Calculated properties

Calculations on a neutral Cd vacancy (5-fold site) in CdZnGeO4 in Cm (28-atom cell, from the pure elements) with AM05 (remark: doubtful: it includes the strain energy of another functional's geometry) yield a formation energy E_f of 3.9 eV.
With HSE06, we obtain for neutral v_Zn (13-fold site) in Ag2 Ni1 Zn5 in I4/mmm, No. 139 (32-atom cell, from the pure elements) (remark: doubtful: it includes the strain energy of another functional's geometry) a formation energy E_f of -0.1 eV.